1. Nb2PdPt (Cmmm): r2SCAN meta-GGA electric field gradient (EFG) V_zz at niobium nuclei 2.35 ×10²¹ V/m², palladium electric field gradient (EFG) asymmetry parameter 0.30
2. Pd3Pt2Cu3 (Immm): r2SCAN meta-GGA electric field gradient (EFG) V_zz at platinum nuclei 1.36 ×10²¹ V/m², platinum electric field gradient (EFG) asymmetry parameter 0.12
3. U3Pt3Sn4 (I-43d): r2SCAN meta-GGA electric field gradient (EFG) V_zz at platinum nuclei -4.73 ×10²¹ V/m², platinum electric field gradient (EFG) asymmetry parameter 0.91
4. Sc5Ni2Ir (I4/mcm): r2SCAN meta-GGA electric field gradient (EFG) V_zz at iridium nuclei -15.4 ×10²¹ V/m², iridium electric field gradient (EFG) asymmetry parameter 0.00
5. CaPtInSn (Cmc2_1): r2SCAN meta-GGA electric field gradient (EFG) V_zz at platinum nuclei -7.95 ×10²¹ V/m², platinum electric field gradient (EFG) asymmetry parameter 0.69
6. Pt6AuGa (P4/mmm): r2SCAN meta-GGA electric field gradient (EFG) V_zz at gold nuclei 1.59 ×10²¹ V/m², gold electric field gradient (EFG) asymmetry parameter 0.00, magnitude of e²qQ/h at the Au site 21.0 MHz, position of the highest-frequency peak in the gold NQR spectrum 10.5 MHz
7. RuAu2Zn5 (I4/mmm): r2SCAN meta-GGA electric field gradient (EFG) V_zz at gold nuclei 7.16 ×10²¹ V/m², gold electric field gradient (EFG) asymmetry parameter 0.00
8. FrAuGa (Cmce): r2SCAN meta-GGA electric field gradient (EFG) V_zz at gold nuclei -50.0 ×10²¹ V/m², gold electric field gradient (EFG) asymmetry parameter 0.18, magnitude of e²qQ/h at the Au site 661 MHz, position of the highest-frequency peak in the gold NQR spectrum 332 MHz